DFT results

r²SCAN run on Y2Ti2O5S2 (space group I4/mmm) finished: √⟨u_c²⟩ of Y at 298 K = 0.078 Å, √⟨u_⊥c²⟩ of Y at 298 K = 0.063 Å, √⟨u_c²⟩ of Ti at 298 K = 0.065 Å, √⟨u_⊥c²⟩ of Ti at 298 K = 0.063 Å, √⟨u_c²⟩ of O at 298 K = 0.082 Å, √⟨u_⊥c²⟩ of O at 298 K = 0.083 Å